Computed values

diamond cubic Si, interstitial C next to interstitial O, charge 0, Cs symmetry, local vibrational mode: the 2nd highest of 5
functional: RPBE at r2SCAN's lattice
harmonic wavenumber (64-site cell, one k-point): 832 cm-1

InGaZnO₄ in the amorphous phase, O atom (bonded to 1 In, 1 Ga and 1 Zn; to 1 In, 1 Ga and 2 Zn without the defect; 3.60 Å from the defect) at an O vacancy holding one H (charge +1; as H on metal; the missing O was bonded to 1 Ga and 2 Zn; nearest metals Zn at 1.9 Å, Zn at 2.1 Å, Ga at 2.1 Å, Zn at 2.8 Å and In at 3.3 Å)
functional: LAK on r2SCAN geometries
remark: such values missed their lab check; a learned potential made the glass; includes a lasting rearrangement of the glass
quadrupole coupling C_Q of ¹⁷O: 5.28 MHz

O(2×2)/Ru(0001) surface with hcp-site O at 1/4 ML coverage, Cl atom (in BCl2; bonded to B, and to Ru of the surface) of reacted BCl3 (split into BCl2 (on O and Ru) and Cl (on Ru)), surface coverage 0.99 nm⁻²
functional: PBEsol ΔSCF on r2SCAN+rVV10 geometries
remark: not checked against measurements; other products may be lower
core-level Cl 2p3/2 binding-energy shift (relative to Cl bonded to B in gaseous BCl3, after adding the adsorbate-free surface's work function): -2.05 eV

amorphous TiO2 with 4.1 OH per nm², tetrakis(dimethylamido)molybdenum adsorbed, 1.46 nm² cell
functional: r2SCAN+rVV10
remark: an electron probably moves on adsorption; one patch of a glass that a learned potential made
shortest distance from the molecule's N to the surface's Ti: 2.18 Å
shortest distance from the molecule's Mo to the surface's O: 2.15 Å
elongation of the molecule's most stretched Mo-N bond on adsorption: 14 %
net Bader charge of the adsorbed molecule: 0.88 e

dried amorphous SiO2, with strained, exposed Si and 1.4 free OH per nm², C atom (bonded to H, O and C) of intact adsorbed MeCHO, coverage 0.69 per nm²
functional: HSE06 ΔSCF on r2SCAN+rVV10 geometries
remark: its lab check passed, but had no case like this; one small patch, and a learned potential made the glass; the surface is metastable, as it has a lower form; at best metastable, as a reacted form is lower; less sure, as electrons probably drifted into a level that the hole pulls down
core-level C 1s binding energy (from the vacuum level of the adsorbate-free surface, calibrated to one measured line): 295.30 eV

bare TiN (100) substrate, surface Ti atom (bonded to 5 N, and to O of the adsorbate; 0.1 Å below the adsorbate-free surface's top heavy atom) beside intact adsorbed SiMe3(OMe), surface coverage 0.86 nm⁻²
functional: RPBE ΔSCF on r2SCAN+rVV10 geometries
remark: its lab check passed, but had no case like this
core-level Ti 2p3/2 binding-energy shift (relative to the substrate's own line): 0.15 eV

non-crystalline In–Ga–Zn oxide with [In]:[Ga]:[Zn] = 2:1:1, O atom (bonded to 2 In and 1 Zn; 2.65 Å from the defect) at interstitial H (charge -1; as H on metal; nearest metals Zn at 1.7 Å, Zn at 1.7 Å, In at 2.5 Å, Ga at 3.0 Å and Zn at 3.2 Å)
functional: DFT (r2SCAN)
remark: such values missed their lab check; a learned potential made the glass; usually not the lowest form at this charge
quadrupole coupling C_Q of ¹⁷O: 3.02 MHz
field-gradient asymmetry η: 0.64

Mo (space group No. 229), uniaxial deformation normal to the (100) planes, Poisson effect suppressed
functional: RPBE
true tensile stress (at 1.2% tensile strain): 5.12 GPa
true tensile stress (at 3% tensile strain): 12.1 GPa
true tensile stress (at 6% tensile strain): 21.8 GPa
true tensile stress (at 9% tensile strain): 29.4 GPa

bare Cu(111), reaction Hf(NMe2)4 → Hf(NMe2)3* + NMe2* (Hf(NMe2)4 = tetrakis(dimethylamido)hafnium) at a full inhibitor layer of butylamine (bound by BuNH2 → C4H10N* + ½ H2; 6.1 per nm²), less one molecule per cell,, 1.48 nm² cell
functional: rev-vdW-DF2//r2SCAN+rVV10
remark: not checked against measurements; a surface atom is drawn up, over an unknown barrier; from a constrained structure, not a true saddle; the inhibitors move aside, over an unknown barrier
transition-state energy (relative to the separated reactants): 3.30 eV
activation barrier (from the adsorbed state): 3.83 eV

amorphous Si₃N₄ surface with 4.3 NH₂ nm⁻² and 4.3 NH nm⁻², MoO2Cl2 adsorbed on a full inhibitor layer of acetic acid (bound by AcOH + NH2* → C2H3O2* + NH3; 4.3 per nm²), less one molecule per cell,, 1.16 nm² surface unit cell
functional: transition-state theory on optB88-vdW//r2SCAN+rVV10
remark: not checked against measurements; one patch of a glass that a learned potential made; the slab has a lower form; with estimated vibrations
Arrhenius activation energy of molecular desorption (400 °C): 1.28 eV
log10 of the rate constant of molecular desorption in s⁻¹ (250 °C): 5.3
log10 of the rate constant of molecular desorption in s⁻¹ (400 °C): 8.1
log10 of the rate constant of molecular desorption in s⁻¹ (550 °C): 9.8

substrate-free Hf₀.₅Zr₀.₅O₂ film 6 cation layers thick, cut parallel to the (001) plane of the monoclinic P21/c crystal, Hf and Zr occupying alternate planes, +3% equibiaxial strain, adsorbate-free
functional: HSE06 on r2SCAN+rVV10 geometries
remark: not checked against measurements; the k-mesh can miss a band edge
ionisation energy (mean of both faces): 7.81 eV
electron affinity (mean of both faces): 2.65 eV
computed band gap (counting any surface states): 5.2 eV

bromellite (BeO), S on the O site
functional: r2SCAN with HSE06 band edges
remark: the host's gap may be too narrow; the carriers probably lie mostly on the host's atoms
transition level above valence band (+1/0): 1.79 eV
transition level below conduction band (+1/0): 7.77 eV
transition level above valence band (0/-2): 9.11 eV
transition level below conduction band (0/-2): 0.46 eV

a shorted capacitor of polar (Pca21) ZrO2 (001) between Si-ended NiSi2(001) electrodes, 8 cation planes thick, fluorite-type NiSi2 strained to fit the film, abrupt single-domain model, polarization counted from cubic fluorite
functional: PBEsol in Quantum ESPRESSO on r2SCAN+rVV10 geometries
remark: the same calculation in HSE06 missed its lab check; the electrode is strained by up to 5.8%; an electrode reconstructed
electron barrier (interface that the polarization points away from): 0.97 eV
electron barrier (interface that the polarization points toward): 0.91 eV
hole barrier (interface that the polarization points away from): 2.85 eV
hole barrier (interface that the polarization points toward): 2.91 eV

h-BN-like GaN with 50% Sc substitution on the cation sublattice, layers constrained to be planar, in-plane lattice fixed to that of wurtzite (0001) at +3% biaxial strain, one Ga₂₄Sc₂₄N₄₈ special quasirandom structure
functional: DFT (LDA)
remark: not checked against measurements
lattice constant a: 3.459 Å
lattice constant c: 4.480 Å

Si₀.₅Ge₀.₅(100) fully covered by OH–Si–Ge–H dimers, with the adsorbates on alternating sides of the row, etch step (*Ge)(*GeH)(*Si)Si(OH) + HCl(g) → (*Ge)(*GeH)SiCl(OH) + *SiH (HCl breaking the Si-Si back bond), central Si, starting bonds to O/Si/Ge/Ge = 1.66/2.36/2.40/2.47 Å, dissociation of the 2.36 Å bond, 1.22 nm² per cell
functional: transition-state theory on RPBE//r2SCAN+rVV10
remark: r2SCAN+rVV10 missed its lab check on barriers; a lower path may exist; one random arrangement of the alloy
log10 of the rate of crossing the barrier in s⁻¹ (from the gas at 1 Torr, per free site, 25 °C): -21.6
log10 of the rate of crossing the barrier in s⁻¹ (from the gas at 1 Torr, per free site, 250 °C): -11.4
log10 of the rate of crossing the barrier in s⁻¹ (from the gas at 1 Torr, per free site, 600 °C): -5.8
log10 of the rate constant of crossing the barrier in s⁻¹ (from the adsorbed state, 25 °C): -13.2

ZrO2 (space group P42/nmc), interstitial Co
functional: r2SCAN with HSE06 band edges
remark: a lower state may be missing; such peaks were too low in GaN
emission peak if radiative (hole capture at charge +1): 2.21 eV

non-crystalline HfO₂ carrying 6.7 OH per nm² of surface, surface Hf atom (bonded to 6 O, and to N of the adsorbate; 3.0 Å below the adsorbate-free surface's top heavy atom) beside intact adsorbed aniline, surface coverage 0.84 nm⁻²
functional: PBEsol ΔSCF on r2SCAN+rVV10 geometries
remark: its lab check passed, but had no case like this; one small patch, and a learned potential made the glass; its calibration, in a metal, may not carry over; less sure for a transition metal in a compound
core-level Hf 4f7/2 binding energy (from the vacuum level of the adsorbate-free surface, calibrated to one measured line): 20.47 eV

tetragonal BaTiO₃(001) thin film (space group P4mm) with silver (001) top and bottom electrodes shorted together, 16 cation planes thick, ending in TiO2 below and BaO above, fcc Ag strained to fit the film, abrupt single-domain model, polarized toward the top interface, at the interface that the polarization points away from
functional: r2SCAN+rVV10
remark: not checked against measurements
distance from the film's outermost cations to the electrode's first plane: 2.50 Å
buckling of the electrode's first plane: 0.00 Å
Bader charge of the nearer half of the electrode: 1.28 e/nm²
mean Bader charge of the film's outermost O: -1.23 e
greatest height of the film's O beyond its outermost cations: 0.17 Å

gas-phase protolysis NiCp2 + CH3OH → Ni(CH3O)Cp + CpH
functional: ωB97X-D3(BJ)
Ni-O distance (new bond in the first product): 1.74 Å
Ni-O Mayer bond order (new bond in the first product): 0.97
Hirshfeld charge on the Ni in the first product: 0.31 e
H-C distance (new bond in the second product): 1.11 Å
H-C Mayer bond order (new bond in the second product): 0.92

gas-phase reaction MoCl2(OH)3 → MoCl2(OH)2 + OH
functional: CCSD(T)//PBE0-D3(BJ)
remark: not checked against measurements
bond dissociation enthalpy at 298 K: 293.9 kJ/mol

bare Al(111), surface Al atom (bonded to 6 Al, and to Cl and Mo of the adsorbate; 0.3 Å above the adsorbate-free surface's top heavy atom) beside the adsorbed product of the step MoCl5 → MoCl4* + Cl*, coverage 0.91 per nm²
functional: RPBE ΔSCF on r2SCAN+rVV10 geometries
remark: its lab check passed, but had no case like this; the product may have lower forms
core-level Al 2p3/2 binding energy (from the Fermi level, calibrated to one measured line): 73.19 eV
core-level Al 2p3/2 binding-energy shift (relative to the substrate's own line): 0.55 eV

anatase TiO2 with 1 Lu for Ti and 1 interstitial H in 8 formula units, lowest arrangement found, stress-free, space group Cm
functional: DFT-PBEsol
remark: not checked against measurements
lowest zone-center optical phonon (25-atom cell, no LO-TO splitting): 51 cm-1
highest zone-center optical phonon (25-atom cell, no LO-TO splitting): 3409 cm-1

O vacancy in amorphous In–Ga–Zn–O with a cation ratio In:Ga:Zn of 2:1:2, 161-atom model no. 4, EF = E_CBM, chemical potential from ½O₂
functional: DD-PBE0
remark: a learned potential made the glass; not checked against measurements; corrected for the glass's own relaxation
lowest formation energy plus long-range migration barrier (charge +2): 3.87 eV

α-Al2O3 (space group R-3c), La on Al's site next to interstitial H, charge -1, C1 symmetry, local vibrational mode: the 2nd highest of 3
functional: DFT (r2SCAN)
isotope shift of the harmonic wavenumber (D in place of the defect's H): -397.6 cm-1
harmonic H/D wavenumber ratio (D in place of the defect's H): 1.375